Computed values

the bands' velocities (r2SCAN, with PBEsol's spin-orbit correction) run on Hf5BSb3 (P63/mcm) finished: unscreened plasma frequency ω_p from the r²SCAN functional = 2.10 eV
hybrid DFT (HSE06) run on ordered Ba₀.₅Sr₀.₅O₂ (C2/m) finished: computed E_g = 4.71 eV